DFT results

We ran r2SCAN on a (1 1 0)-oriented surface of Mn5Fe2Ni3 in Cmmm, orthorhombic (4.6 Å thick film) (remark: doubtful: this method may have relaxed the cell to another structure than the given one) and found that its work function is 4.10 eV.

We ran HSE06 on a (1 1 0)-oriented surface of TaW4Ir5 in P4/mmm, tetragonal (7.8 Å thick film) and found that its work function is 4.81 eV.